Computed values

compound  space group  system  theory  remark  near-E$_{F}$ spin polarization [%]
AlB2-type HfB2  P6/mmm  Mn substituting for Hf, 1 in 8  PBEsol  doubtful  24.48
EuPdGe$_{3}$ (100) surface  I4mm, tetragonal  8.9 Å film  HSE06  doubtful  10.39
Sc$_{2}$Ni$_{9}$Ga  P4/mmm, tetragonal  Cu on the Ni site (site 3 of 4), 1 in 36  PBEsol  -  -20.32
Rh$_{3}$Co$_{4}$ (11$\bar{2}$0) surface  R$\bar{3}$m, rhombohedral  6.5 Å film  LDA  doubtful  -20.41